Simulation summary

## cubic CABB
HSEsol results
magnetic moment: 0.0 μ_B/atom

## yttrium zirconium niobium oxide YZrNbO6 (P2/c, #13)
DFT (r2SCAN) results
magnetic moment: 0.0 μ_B/atom

## gold niobium nitride AuNb29N50 (Amm2, #38)
DFT (r2SCAN) results
magnetic moment: 0.0 μ_B/atom

## LiCu2SbO4 (C2/c)
DFT (r2SCAN) results
magnetic moment: 0.0 μ_B/atom

## Hf2NbMo2C4H (C2/m, #12)
DFT-PBEsol results
magnetic moment: 0.0 μ_B/atom

## Ru2PtSn6 (P-3m1)
DFT (r2SCAN) results
magnetic moment: 0.0 μ_B/atom

## Sc2O2Se (P63/mmc)
r²SCAN+rVV10 results
magnetic moment: 0.0 μ_B/atom

## calcium ruthenium hydride Ca2RuH6 (Fm-3m, #225)
r²SCAN+rVV10 results
magnetic moment: 0.0 μ_B/atom